DFT results

Co-Ni compound CoNi7 (space group Fm-3m), (211) surface plane
functional: r²SCAN
remark: on the CoNi side of (211), with the saddle 0.23 eV below the gas
barrier to splitting gaseous H2O in r2SCAN: 0.00 eV